We ran r2SCAN on Ca5GaGe2 (space group I4/mcm, #140) and found that its mean Bader charge on calcium atoms is 1.30 e, its mean Bader charge on gallium atoms is -2.62 e and its mean Bader charge on germanium atoms is -1.93 e. When NaSc3(H2PO3)6(HPO3)2 (space group P-1, #2) is calculated with r2SCAN, the elastic tensor component C45 is -3.5 GPa, the elastic tensor component C46 is 1.3 GPa and the elastic tensor component C56 is 1.2 GPa.